DFT results

ωB97M-V//ωB97X-D3(BJ) predicts that gaseous Pt(OH)2 (name: dihydroxoplatinum) (remark: the singlet is spin-contaminated, so the true gap may differ much; a ground state's spin is unsure) has a singlet–triplet electronic energy gap (E_S − E_T) of 0.10 eV.
HSE06 predicts that a Ge dangling bond (backed by two Ge and one Si) near the interface of SiO2 on relaxed Si0.25Ge0.75(001) (0.5 Å into the Si0.25Ge0.75 from interface 2) (remark: one site in one model; this method failed its lab check on Si and SiC) has a defect transition level (0/-1) above E_V of Si0.25Ge0.75 of 0.34 eV, an energy from the 0/-1 defect transition level up to the Si0.25Ge0.75 CBM of 0.50 eV, an E(0/-1) − E_V, with E_V of amorphous SiO2 of 4.72 eV and a (0/-1) charge transition level below the CBM of amorphous SiO2 of 2.76 eV.